We ran r2SCAN meta-GGA on the (10-10) surface plane of trigonal PdNi2Au3Sn6 [P-3m1, #164] (10.7 Å thick) and found that its specific surface energy is 0.89 J m-2.
We ran HSE06 hybrid DFT on tetragonal SrCa2Al [P4/mmm, #123] and found that its calculated electronic band gap is 0.00 eV.
When Zn2CuAl2Te6 [P1] is calculated with r2SCAN meta-GGA, the density of states within about 0.4 eV of the Fermi energy is 0.361 states/eV per atom and the energy of mixing ΔE_mix (reference states: Zn3Al2Te6 and Cu3Al2Te6, both in space group R3) is 16.69 meV/atom.
When the (100) surface plane of orthorhombic ordered AlAs0.6Sb0.4 [Imm2, #44] (8.3 Å thick) is calculated with HSE06 hybrid DFT, the calculated electronic band gap is 1.64 eV.
When orthorhombic Ga2AlAs3 [F222, #22] is calculated with DFT (PBEsol), the density of states within about 0.4 eV of the Fermi energy is 0.340 states/eV per atom.
We ran DFT (PBEsol) on monoclinic TiNiAl5 [Cm, #8] and found that its volume is 15.2 Å³/atom.
When tetragonal K2Li3AgV2O8 [P-4, #81] is calculated with DFT (PBEsol), the calculated electronic band gap is 2.51 eV.
When rhombohedral Y8CTe4Se3 [R-3m, #166] is calculated with DFT (PBEsol), the density of states within about 0.4 eV of the Fermi energy is 0.359 states/eV per atom.
We ran PET-OMat-S (machine-learned potential) on Ti4InC2P [P-6m2] and found that its Hill-averaged shear modulus G_H is 94.53 GPa, its Young's modulus (Voigt–Reuss–Hill average) is 231.4 GPa, its C11 is 258.8 GPa, its C12 is 74.01 GPa, its C13 is 81.67 GPa and its C33 is 264.2 GPa.
When trigonal Ir2Pt [P-3m1, #164] is calculated with HISS, the calculated electronic band gap is 0.00 eV.
When the (001) surface plane of tetragonal Zr4Al [I4/m, #87] (8.5 Å thick) is calculated with HSE06 hybrid DFT (remark: doubtful: it includes the strain energy of another functional's geometry), the specific surface energy is 1.58 J m-2.
We ran DFT (PBEsol) on Bi substituting for Sb in Hf3Sb [P1] (1 in 8) and found that its ΔE_sub is 1.10 eV.